Calculated properties

monoclinic BaC₂O₄·H₂O (C2/m, no. 12) by r2SCAN+rVV10 => magnetization M 0.00 μB per atom
PbSnF8 (Cmmm) by DFT (r2SCAN) => magnetization M 0.00 μB per atom
orthorhombic Ag₂F₈Rb₅ (Immm, no. 71) by DFT (PBE) => magnetization M 0.07 μB per atom
hexagonal C₄Ta₂W₃ (P6₃/mmc, no. 194) by DFT (r2SCAN) => magnetization M 0.00 μB per atom
monoclinic NaO₅PZr (C2/c, no. 15) by r2SCAN+rVV10 => magnetization M 0.00 μB per atom
tetragonal CaMgSi₂Sr₂ (P4/nmm, no. 129) by LAK => magnetization M 0.00 μB per atom
rhombohedral BaIPSr (R3m, no. 160) by DFT (r2SCAN) => magnetization M 0.00 μB per atom
CdNiF5 (P-1) by r2SCAN+U => magnetization M 0.29 μB per atom
tetragonal In₃Rb₂ (I4/mmm, no. 139) by r2SCAN+rVV10 => magnetization M 0.00 μB per atom
tetragonal B₄C₄EuTh (P4/m, no. 83) by DFT (r2SCAN) => magnetization M 0.00 μB per atom
rhombohedral CoFe₂MnO₆ (R3, no. 146) by hybrid DFT (HSE06) => magnetization M 0.00 μB per atom
hexagonal PtSn by DFT (PBE) => magnetization M 0.00 μB per atom
Li3Al2 (R-3m) by DFT (PBE) => magnetization M 0.00 μB per atom
K3AgCl6 (P21/c) by HSEsol => magnetization M 0.00 μB per atom
monoclinic dibismuth tetroxide (BiO₂) (P2/c, no. 13) by DFT (r2SCAN) => magnetization M 0.00 μB per atom
monoclinic F₈PbRb₂Th (Pm, no. 6) by DFT (r2SCAN) => magnetization M 0.00 μB per atom
monoclinic Gd₄N₂SSe₂ (C2/m, no. 12) by r2SCAN+rVV10 => magnetization M 0.00 μB per atom
monoclinic BaO₄SrTi (P2₁, no. 4) by DFT (r2SCAN) => magnetization M 0.00 μB per atom
triclinic C₃N₂S₆ (P1, no. 1) by r2SCAN+D4 => magnetization M 0.00 μB per atom
tetragonal BGa₂LaOs₂ (P4/mmm, no. 123) by DFT (r2SCAN) => magnetization M 0.00 μB per atom
orthorhombic Cs₂HgPt₂Se₄ (Fmmm, no. 69) by HSEsol => magnetization M 0.00 μB per atom
K3AsS3 (P213) by r2SCAN+rVV10 => magnetization M 0.00 μB per atom
trigonal Cl₂₄F₂Mn₁₂Ni (P3̄, no. 147) by r2SCAN+U => magnetization M 1.49 μB per atom
rhombohedral As₃RbZn₄ (R3̄m, no. 166) by DFT (r2SCAN) => magnetization M 0.00 μB per atom